We ran PBEsol on r2SCAN geometries on Ru migration by the vacancy mechanism in VN (space group P-6m2) (on N's site, paired with a vacancy of N) (remark: not checked against measurements; an upper bound; a lower path may be missing; activation energies built on it missed their lab check) and found that its migration barrier within the (001) plane is 3.64 eV.
When the 8-cation-layer free-standing (100) slab of NaCl-type MgO (Fm-3m) (2×2 cell, with 1 H2O taken up on each face per 35 Å² cell) is calculated with PBEsol on r2SCAN+rVV10 geometries (remark: not checked against measurements), the energy relative to the bulk rock salt (Fm-3m) phase and free H2O at 0 K is 100.2 meV per cation.
When the reaction O-H* + HfCl4 → O-HfCl3* + HCl at a full inhibitor layer of (3-aminopropyl)triethoxysilane (bound by APTES + H* → SiC7H18NO2* + C2H6O; 1.4 per nm²), less one molecule per cell, on amorphous SiO₂ surface with an OH density of 4.1 nm⁻² (1.45 nm² cell, gas at 10 Pa) is calculated with transition-state theory on optB88-vdW//r2SCAN+rVV10 (remark: not checked against measurements; one patch of a glass that a learned potential made; the slab has a lower form; with estimated vibrations), the log₁₀ of the net reaction rate per surface site (s⁻¹) at 150 °C, side reactions ignored is 3.8, the log₁₀ of the net reaction rate per surface site (s⁻¹) at 250 °C, side reactions ignored is 4.1 and the log₁₀ of the net reaction rate per surface site (s⁻¹) at 350 °C, side reactions ignored is 4.1.
When Te-doped m-Hf₀.₅Zr₀.₅O₂ (P21/c), 3.12 cat% Te (stress-free, one quasi-random Zr16Hf15TeO64 cell) is calculated with LDA (remark: not checked against measurements), the mean optical dielectric constant is 5.22.